Simulation summary

* amorphous InGaZnO$_4$ quenched at 270 K/ps, O atom (neighbours Zn at 1.84 Å (which has 3 O), In at 2.09 Å (6 O), In at 2.11 Å (6 O); 3.0 Å from the defect) at an O vacancy (charge 0; the missing O was bonded to 1 In, 1 Ga and 2 Zn; nearest metals Ga at 1.7 Å, In at 1.8 Å, Zn at 2.5 Å, Zn at 2.6 Å and Ga at 3.4 Å): r2SCAN (remark: such values missed their lab check; a learned potential made the glass) ¹⁷O QCC (C_Q) 4.02 MHz, quadrupolar asymmetry parameter η$_Q$ 0.39
* amorphous indium gallium oxide with an atomic In:Ga ratio of 3:1, O atom (bonded to 3 In; 3.21 Å from the defect) at interstitial H (charge -1; as a hydroxyl; nearest metals In at 2.6 Å, In at 2.7 Å, In at 2.8 Å, In at 2.9 Å and In at 3.1 Å): LAK on r2SCAN geometries (remark: such values missed their lab check; a learned potential made the glass; it may ionize in a larger cell; metals trap two of the electrons, and in HSE06 such forms are almost never as stable as charge +1) ¹⁷O QCC (C_Q) 4.90 MHz
* amorphous indium gallium oxide with an atomic In:Ga ratio of 2:1, O atom (bonded to 3 In and 1 Ga; 3.37 Å from the defect) at interstitial H (charge +1; as a hydroxyl; nearest metals Ga at 2.5 Å, Ga at 2.6 Å, Ga at 2.6 Å, In at 2.8 Å and In at 2.9 Å): r2SCAN (remark: such values missed their lab check; a learned potential made the glass) ¹⁷O QCC (C_Q) 2.54 MHz, quadrupolar asymmetry parameter η$_Q$ 0.75
* amorphous phase of In-Ga-Zn-O with 2:1:1 cation stoichiometry, O atom (bonded to 2 In and 2 Zn; 3.72 Å from the defect) at an O vacancy holding two H (charge +2; as one H on metal and a hydroxyl; the missing O was bonded to 4 In; nearest metals In at 2.0 Å, In at 2.3 Å, In at 2.4 Å, In at 2.7 Å and In at 3.6 Å): HSE06 on r2SCAN geometries (remark: such values missed their lab check; a learned potential made the glass) ¹⁷O QCC (C_Q) -2.90 MHz
* amorphous phase of In-Ga-Zn-O with 5:1:3 cation stoichiometry, O atom (bonded to 4 In; 2.96 Å from the defect) at an O vacancy (charge 0; the missing O was bonded to 3 In and 1 Zn; nearest metals In at 1.7 Å, In at 1.9 Å, Zn at 2.2 Å, In at 2.7 Å and In at 3.5 Å): LAK on r2SCAN geometries (remark: such values missed their lab check; a learned potential made the glass) ¹⁷O QCC (C_Q) 2.40 MHz
* amorphous indium gallium oxide with an atomic In:Ga ratio of 1:1, O atom (bonded to 2 In and 1 Ga; 3.02 Å from the defect) at an O vacancy holding one H (charge -1; as H on metal; the missing O was bonded to 2 In and 1 Ga; nearest metals Ga at 1.7 Å, In at 2.3 Å, In at 2.4 Å, Ga at 3.1 Å and In at 3.2 Å): r2SCAN (remark: such values missed their lab check; a learned potential made the glass; metals trap two of the electrons, and in HSE06 such forms are almost never as stable as charge +1) ¹⁷O QCC (C_Q) 5.77 MHz, quadrupolar asymmetry parameter η$_Q$ 0.40
* amorphous phase of In-Ga-Zn-O with 4:1:1 cation stoichiometry, O atom (bonded to 2 In and 2 Zn; 2.46 Å from the defect) at an O vacancy (charge +2; the missing O was bonded to 2 In and 2 Zn; nearest metals In at 2.0 Å, Zn at 2.4 Å, In at 2.7 Å, Zn at 2.8 Å and In at 3.4 Å): LAK on r2SCAN geometries (remark: such values missed their lab check; a learned potential made the glass; includes a lasting rearrangement of the glass) ¹⁷O QCC (C_Q) -2.41 MHz
* amorphous phase of In-Ga-Zn-O with 1:2:1 cation stoichiometry, O atom (bonded to 1 In and 2 Ga; 3.87 Å from the defect) at interstitial H (charge +1; as a hydroxyl; nearest metals Zn at 2.4 Å, In at 2.6 Å, In at 2.6 Å, Ga at 2.9 Å and Ga at 3.0 Å): LAK on r2SCAN geometries (remark: such values missed their lab check; a learned potential made the glass) ¹⁷O QCC (C_Q) 4.93 MHz
* amorphous In-Ga-Zn oxide (In:Ga:Zn = 4:2:3), O atom (bonded to 4 In; 3.18 Å from the defect) at an O vacancy (charge 0; the missing O was bonded to 2 In, 1 Ga and 1 Zn; nearest metals In at 1.7 Å, Zn at 1.9 Å, In at 2.5 Å, Ga at 2.6 Å and Zn at 3.5 Å): HSE06 on r2SCAN geometries (remark: such values missed their lab check; a learned potential made the glass; it may ionize in a larger cell) ¹⁷O QCC (C_Q) 1.46 MHz
* amorphous phase of In-Ga-Zn-O with 1:3:6 cation stoichiometry, O atom (bonded to 1 Ga and 3 Zn; 2.67 Å from the defect) at an O vacancy (charge +2; the missing O was bonded to 1 Ga and 3 Zn; nearest metals Zn at 2.2 Å, Ga at 2.5 Å, Zn at 2.6 Å, Zn at 2.7 Å and Zn at 3.4 Å): r2SCAN (remark: such values missed their lab check; a learned potential made the glass) ¹⁷O QCC (C_Q) 3.55 MHz, quadrupolar asymmetry parameter η$_Q$ 0.66
* amorphous indium zinc oxide with an atomic In:Zn ratio of 2:1, O atom (bonded to 3 In and 1 Zn at 2.02 to 2.26 Å), quenched structure 2, no defects: LAK on r2SCAN geometries (remark: such values missed their lab check; a learned potential made the glass) ¹⁷O QCC (C_Q) 2.61 MHz
* amorphous phase of In-Ga-Zn-O with 1:3:2 cation stoichiometry, O atom (bonded to 1 In and 3 Zn at 1.97 to 2.09 Å), quenched structure 4, no defects: r2SCAN with semicore states (remark: such values missed their lab check; a learned potential made the glass) ¹⁷O QCC (C_Q) -2.38 MHz
* amorphous In-Ga-Zn oxide (In:Ga:Zn = 2:2:1), O atom (bonded to 1 In, 1 Ga and 2 Zn; 3.29 Å from the defect) at interstitial H (charge -1; as a hydroxyl; nearest metals Zn at 2.5 Å, Ga at 2.5 Å, In at 2.8 Å, Zn at 2.8 Å and In at 3.0 Å): r2SCAN (remark: such values missed their lab check; a learned potential made the glass; metals trap two of the electrons, and in HSE06 such forms are almost never as stable as charge +1) ¹⁷O QCC (C_Q) -3.27 MHz, quadrupolar asymmetry parameter η$_Q$ 0.39
* amorphous Ga$_2$O$_3$, O atom (bonded to 3 Ga; 3.11 Å from the defect) at an O vacancy (charge 0; the missing O was bonded to 3 Ga; nearest metals Ga at 1.1 Å, Ga at 1.7 Å, Ga at 2.6 Å, Ga at 3.1 Å and Ga at 3.5 Å): LAK on r2SCAN geometries (remark: such values missed their lab check; a learned potential made the glass; the sign means little, as η is near 1) ¹⁷O QCC (C_Q) 5.65 MHz
* amorphous phase of In-Ga-Zn-O with 10:1:1 cation stoichiometry, O atom (bonded to 3 In; 2.48 Å from the defect) at interstitial H (charge -1; as H on metal; nearest metals In at 2.0 Å, In at 2.0 Å, In at 2.5 Å, In at 3.0 Å and Zn at 3.1 Å): r2SCAN (remark: such values missed their lab check; a learned potential made the glass; usually not the lowest form at this charge) ¹⁷O QCC (C_Q) 7.07 MHz, quadrupolar asymmetry parameter η$_Q$ 0.41
* amorphous phase of In-Ga-Zn-O with 3:1:1 cation stoichiometry, O atom (bonded to 4 In at 2.05 to 2.32 Å), quenched structure 1, no defects: LAK on r2SCAN geometries (remark: such values missed their lab check; a learned potential made the glass) ¹⁷O QCC (C_Q) 1.21 MHz
* amorphous phase of In-Ga-Zn-O with 1:1:4 cation stoichiometry, O atom (bonded to 1 Ga and 2 Zn; 3.26 Å from the defect) at an O vacancy holding two H (charge +2; as one H on metal and a hydroxyl; the missing O was bonded to 1 In and 3 Zn; nearest metals Zn at 1.9 Å, Zn at 2.0 Å, Zn at 2.4 Å, In at 2.6 Å and Ga at 3.1 Å): HSE06 on r2SCAN geometries (remark: such values missed their lab check; a learned potential made the glass) ¹⁷O QCC (C_Q) 4.94 MHz